Pb4CdTe5 (space group C2/m), (100) facet, 15.4 Å film by hybrid DFT (HSE06) => mean distance to the nearest neighbour 3.010 Å, distance between the film's outermost nuclei 14.86 Å, shortest distance between two atoms 2.769 Å
MoNi2 (space group Cmcm), (001) surface, 6.2 Å film by DFT (r2SCAN) => mean distance to the nearest neighbour 2.505 Å, distance between the film's outermost nuclei 4.090 Å, shortest distance between two atoms 2.501 Å
In4GaP3As2 (space group Imm2), (100) facet, 6.2 Å film by DFT (r2SCAN) => mean distance to the nearest neighbour 2.488 Å, distance between the film's outermost nuclei 4.863 Å, shortest distance between two atoms 2.318 Å
BaCa4Zn (space group P4/mmm), (110) facet, 8.1 Å film by DFT (r2SCAN) => mean distance to the nearest neighbour 3.529 Å, distance between the film's outermost nuclei 6.551 Å, shortest distance between two atoms 3.063 Å
Ir2Ni (space group Immm), (010) facet, 12.9 Å film by DFT (r2SCAN) => mean distance to the nearest neighbour 2.563 Å, distance between the film's outermost nuclei 10.90 Å, shortest distance between two atoms 2.487 Å
Ga5N2As2Sb (space group R3m), (11-20) facet, 7.4 Å film by DFT (r2SCAN) => mean distance to the nearest neighbour 2.169 Å, distance between the film's outermost nuclei 7.413 Å, shortest distance between two atoms 1.850 Å
W2Ga2Al7, film, in (010) orientation,, about 12 Å thick (on the ordered crystal's own axes), with In for the outermost Ga by DFT-PBEsol => mean distance to the nearest neighbour 2.630 Å, height between the outermost atoms 12.85 Å, distance from a replaced site to the nearest atom of the rest of the film 3.039 Å
ThPo2Br2 (space group C2/m), (110) facet, 11.8 Å film by DFT-PBEsol => mean distance to the nearest neighbour 2.934 Å, distance between the film's outermost nuclei 12.45 Å, shortest distance between two atoms 2.709 Å